First-principles data

Task: estimate the PBEsol+DMFT result for Fe1 Sb3 Se1 Te3 Y8 (space group R-3m, rhombohedral).
Answer: largest persistent d-electron local moment in the paramagnet 0.378 μ_B, largest instantaneous d-shell magnetic moment 1.792 μ_B and quasiparticle mass enhancement factor m*/mb 1.079

Task: estimate the PBEsol+DMFT result for a Mn2 Pt5 Zn1(100) slab (space group Pbam, orthorhombic) (t_film = 5.4 Å).
Answer: largest persistent d-electron local moment in the paramagnet 4.185 μ_B and largest instantaneous d-shell magnetic moment 4.255 μ_B

Q: What does PBEsol+DMFT give for W_Mo in majindeite (Mg2Mo3O8) (1 in every 6 substituted) (remark: doubtful: a label or description may not fit the structure that was computed)?
A: The largest persistent d-electron local moment in the paramagnet is 0.027 μ_B and the largest instantaneous d-shell magnetic moment is 1.579 μ_B.

Task: estimate the PBEsol+DMFT result for neutral v_Se (site 3 of 4) in S4 Se4 V1 W3 (space group P3m1, trigonal) (simulation box of 36 atoms).
Answer: largest persistent d-electron local moment in the paramagnet 0.530 μ_B and largest instantaneous d-shell magnetic moment 1.846 μ_B

Q: What does PBEsol+DMFT give for Cr_Mg in wurtzite magnesium selenide (space group P63mc, hexagonal) (1 in every 24 substituted)?
A: The largest persistent d-electron local moment in the paramagnet is 3.940 μ_B and the largest instantaneous d-shell magnetic moment is 3.995 μ_B.

Q: What does PBEsol+DMFT give for Pd_Fe in L10 NiFe (doped with 25% palladium)?
A: The largest persistent d-electron local moment in the paramagnet is 2.497 μ_B and the largest instantaneous d-shell magnetic moment is 2.731 μ_B.

Task: estimate the PBEsol+DMFT result for a Co3 Ni1(100) slab (space group Pmmn, orthorhombic) (t_film = 4.0 Å).
Answer: largest persistent d-electron local moment in the paramagnet 1.093 μ_B, largest instantaneous d-shell magnetic moment 1.706 μ_B and quasiparticle mass enhancement factor m*/mb 2.763

Q: What does PBEsol+DMFT give for Co4 Fe1 Pd2 Pt3 (space group Pmm2, orthorhombic)?
A: The largest persistent d-electron local moment in the paramagnet is 2.698 μ_B and the largest instantaneous d-shell magnetic moment is 2.886 μ_B.

Task: estimate the PBEsol+DMFT result for Au1 Mn2 S4 (space group Fd-3m, cubic).
Answer: largest persistent d-electron local moment in the paramagnet 2.644 μ_B and largest instantaneous d-shell magnetic moment 2.988 μ_B

Q: What does PBEsol+DMFT give for Co2Ni3Si10 (space group I4/mmm)?
A: The largest persistent d-electron local moment in the paramagnet is 0.046 μ_B and the largest instantaneous d-shell magnetic moment is 1.279 μ_B.

Task: estimate the PBEsol+DMFT result for a neutral K vacancy in K2TiRuO6 (space group Fm-3m) (40-atom cell).
Answer: largest persistent d-electron local moment in the paramagnet 0.460 μ_B and largest instantaneous d-shell magnetic moment 1.769 μ_B

Q: What does PBEsol+DMFT give for Ni1 Pd6 Ti1 (space group P4/mmm, tetragonal)?
A: The largest persistent d-electron local moment in the paramagnet is 0.651 μ_B and the largest instantaneous d-shell magnetic moment is 1.569 μ_B.

Task: estimate the PBEsol+DMFT result for a sheet of TaMoSe4 (space group Pm) (1 layer).
Answer: largest persistent d-electron local moment in the paramagnet 0.217 μ_B, largest instantaneous d-shell magnetic moment 1.782 μ_B and quasiparticle mass enhancement factor m*/mb 1.096

Q: What does PBEsol+DMFT give for a (110) surface slab of Fe1 Ga1 V1 (thickness ≈ 10 Å)?
A: The largest persistent d-electron local moment in the paramagnet is 0.541 μ_B, the largest instantaneous d-shell magnetic moment is 1.938 μ_B and the quasiparticle mass enhancement factor m*/mb is 1.561.

Task: estimate the PBEsol+DMFT result for Ca1 F6 Mn1 (space group Fm-3m, cubic).
Answer: largest persistent d-electron local moment in the paramagnet 2.950 μ_B and largest instantaneous d-shell magnetic moment 3.099 μ_B

Task: estimate the PBEsol+DMFT result for Fe1 P1 Ti1 (space group P-62m, hexagonal).
Answer: largest persistent d-electron local moment in the paramagnet 0.400 μ_B and largest instantaneous d-shell magnetic moment 1.738 μ_B

Q: What does PBEsol+DMFT give for Pt substituting for Fe in Co2FeSi (space group Fm-3m) (12.5% Pt)?
A: The largest persistent d-electron local moment in the paramagnet is 2.563 μ_B and the largest instantaneous d-shell magnetic moment is 2.763 μ_B.

Task: estimate the PBEsol+DMFT result for a Cu1 Pd8 Si2(001) slab (space group Immm, orthorhombic) (t_film = 5.7 Å).
Answer: largest persistent d-electron local moment in the paramagnet 0.024 μ_B, largest instantaneous d-shell magnetic moment 0.688 μ_B and quasiparticle mass enhancement factor m*/mb 1.016

Q: What does PBEsol+DMFT give for Co1 Cu1 Ni2 Pt4 (space group P4mm, tetragonal)?
A: The largest persistent d-electron local moment in the paramagnet is 1.271 μ_B and the largest instantaneous d-shell magnetic moment is 1.771 μ_B.

Q: What does PBEsol+DMFT give for a B2 Fe2 Gd1(100) slab (space group I4/mmm, tetragonal) (t_film = 7.2 Å)?
A: The largest persistent d-electron local moment in the paramagnet is 0.971 μ_B, the largest instantaneous d-shell magnetic moment is 1.901 μ_B and the quasiparticle mass enhancement factor m*/mb is 2.256.

Q: What does PBEsol+DMFT give for Ba1 Cr1 S2 (space group P4/nmm, tetragonal)?
A: The largest persistent d-electron local moment in the paramagnet is 3.821 μ_B and the largest instantaneous d-shell magnetic moment is 3.936 μ_B.

Task: estimate the PBEsol+DMFT result for Mo_Gd in hexagonal gadolinia (1 in every 12 substituted).
Answer: largest persistent d-electron local moment in the paramagnet 2.725 μ_B and largest instantaneous d-shell magnetic moment 2.908 μ_B

Task: estimate the PBEsol+DMFT result for Co4 Mn2 Pd3 (space group C2/m, monoclinic).
Answer: largest persistent d-electron local moment in the paramagnet 3.640 μ_B and largest instantaneous d-shell magnetic moment 3.784 μ_B

Task: estimate the PBEsol+DMFT result for Cu2 Mn1 Ni1 (space group P4/mmm, tetragonal).
Answer: largest persistent d-electron local moment in the paramagnet 3.612 μ_B and largest instantaneous d-shell magnetic moment 3.735 μ_B

Task: estimate the PBEsol+DMFT result for TaNi2Ga (space group Fm-3m).
Answer: largest persistent d-electron local moment in the paramagnet 0.057 μ_B, largest instantaneous d-shell magnetic moment 1.019 μ_B and quasiparticle mass enhancement factor m*/mb 1.200

Task: estimate the PBEsol+DMFT result for Br2 I2 Nb1 (space group Immm, orthorhombic).
Answer: largest persistent d-electron local moment in the paramagnet 0.064 μ_B and largest instantaneous d-shell magnetic moment 1.607 μ_B

Task: estimate the PBEsol+DMFT result for an Au1 Ni1 Pd2(10-10) slab (space group R-3m, rhombohedral) (t_film = 4.0 Å).
Answer: largest persistent d-electron local moment in the paramagnet 0.954 μ_B and largest instantaneous d-shell magnetic moment 1.066 μ_B

Q: What does PBEsol+DMFT give for Pd substituting for Fe in bcc Fe (space group Im-3m) (12.5% Pd)?
A: The largest persistent d-electron local moment in the paramagnet is 2.296 μ_B and the largest instantaneous d-shell magnetic moment is 2.623 μ_B.

Q: What does PBEsol+DMFT give for a Co1 Ni1 Zn2(110) slab (space group Fm-3m, cubic) (t_film = 8.0 Å)?
A: The largest persistent d-electron local moment in the paramagnet is 0.935 μ_B, the largest instantaneous d-shell magnetic moment is 1.486 μ_B and the quasiparticle mass enhancement factor m*/mb is 2.628.

Task: estimate the PBEsol+DMFT result for a La1 Nb1 O1 P1(100) slab (space group P4/nmm, tetragonal) (t_film = 10.0 Å).
Answer: largest persistent d-electron local moment in the paramagnet 0.375 μ_B, largest instantaneous d-shell magnetic moment 1.757 μ_B and quasiparticle mass enhancement factor m*/mb 1.175

Q: What does PBEsol+DMFT give for a neutral Ti vacancy (site 2 of 2) in Ti3CrN4 (space group Pmmm) (32-atom cell)?
A: The largest persistent d-electron local moment in the paramagnet is 2.358 μ_B and the largest instantaneous d-shell magnetic moment is 2.726 μ_B.

Task: estimate the PBEsol+DMFT result for the (110) surface of IrCo2Ni2Al5 (space group P4mm) (6.1 Å film).
Answer: largest persistent d-electron local moment in the paramagnet 0.323 μ_B, largest instantaneous d-shell magnetic moment 1.406 μ_B and quasiparticle mass enhancement factor m*/mb 1.373